Hf3Ge2 [P4/mbm], (100) surface, 14.2 Å film; rev-vdW-DF2 (remark: doubtful: it includes the strain energy of another functional's geometry); γ_surf: 2.35 J/m^2
ordered Ga0.5Al0.5Bi (11-20) surface [P3m1, no. 156], d_slab = 8.9 Å; PBE+D3 (remark: doubtful: it includes the strain energy of another functional's geometry); γ_surf: 0.45 J/m^2
ThCr2Si2-type BaCo2As2 (101) surface [I4/mmm, no. 139], d_slab = 3.8 Å; PBE; γ_surf: 0.85 J/m^2
TaAs2 (110) surface [C2/m, no. 12], d_slab = 12.5 Å; PBEsol; γ_surf: 1.57 J/m^2
AgCu (001) surface [P4/nmm, no. 129], d_slab = 7.2 Å; EAM (force field); γ_surf: 0.94 J/m^2
LaB5C (110) surface [P4mm, no. 99], d_slab = 8.8 Å; PET-MAD-S 1.6 (machine-learned potential); γ_surf: 2.12 J/m^2
Heusler LiNi2Sn (110) surface, d_slab = 4.2 Å; LDA (remark: doubtful: it includes the strain energy of another functional's geometry); γ_surf: 1.11 J/m^2
ordered In0.5Ga0.5P (11-20) surface [P3m1, no. 156], d_slab = 8.0 Å; PET-MAD-S 1.6 (machine-learned potential); γ_surf: 0.64 J/m^2
Ru5Rh2 [C2/m], (100) surface, 13.2 Å film; r²SCAN; γ_surf: 2.87 J/m^2
baddeleyite-type HfO2 (001) surface, d_slab = 10.3 Å; BLYP (remark: doubtful: it includes the strain energy of another functional's geometry); γ_surf: 1.06 J/m^2
orthorhombic MgGeN2 (100) surface, d_slab = 5.5 Å; LDA (remark: doubtful: it includes the strain energy of another functional's geometry); γ_surf: 1.86 J/m^2
HfTa2NbO8 (010) surface [Imm2, no. 44], d_slab = 10.5 Å; PBEsol (remark: doubtful: it includes the strain energy of another functional's geometry); γ_surf: 0.90 J/m^2
TiSi [Cmmm], (100) surface, 9.0 Å film; LDA (remark: doubtful: it includes the strain energy of another functional's geometry); γ_surf: 2.01 J/m^2
In2S3 [R-3c], (0001) surface, 8.8 Å film; PBE+D3(BJ) (remark: doubtful: it includes the strain energy of another functional's geometry); γ_surf: 0.24 J/m^2
In2GaTe2Se (11-20) surface [P3m1, no. 156], d_slab = 6.3 Å; revPBE (remark: doubtful: it includes the strain energy of another functional's geometry); γ_surf: 0.15 J/m^2
RhRu2 (10-11) surface [P-3m1, no. 164], d_slab = 11.0 Å; PW91 (remark: doubtful: it includes the strain energy of another functional's geometry); γ_surf: 2.81 J/m^2
ordered CdSe0.5Te0.5 (11-20) surface [P3m1, no. 156], d_slab = 6.6 Å; PBEsol (remark: doubtful: it includes the strain energy of another functional's geometry); γ_surf: 0.27 J/m^2
CdHgZnS3 (010) surface [Imm2, no. 44], d_slab = 5.9 Å; PET-OMAD-S+D3(BJ) (machine-learned potential); γ_surf: 0.65 J/m^2
AgS [C2/c], (010) surface, 8.5 Å film; PW91; γ_surf: 0.73 J/m^2
orthorhombic tridymite (SiO2) [C222_1, no. 20], (110) facet, d_slab = 13.2 Å; PBEsol+D3 (remark: doubtful: it includes the strain energy of another functional's geometry); γ_surf: 1.86 J/m^2 [experiment: SiO2 (amorphous): mean surface energy 0.259 J/m² (296 K, surface enthalpy, dried precipitated silica gel, heat of solution calorimetry)]
SiCO4 (010) surface [Cc, no. 9], d_slab = 3.9 Å; MACE-MPA-0 (machine-learned potential); γ_surf: 0.54 J/m^2
hexagonal Na3Bi (0001) surface [P6_3/mmc, no. 194], d_slab = 9.6 Å; PBEsol; γ_surf: 0.27 J/m^2
W3Ag (010) surface [Cmmm, no. 65], d_slab = 8.8 Å; r2SCAN+rVV10 (remark: doubtful: it includes the strain energy of another functional's geometry); γ_surf: 2.87 J/m^2
RhPd2 (0001) surface [P-3m1, no. 164], d_slab = 20.2 Å; MACE-MPA-0 (machine-learned potential); γ_surf: 1.32 J/m^2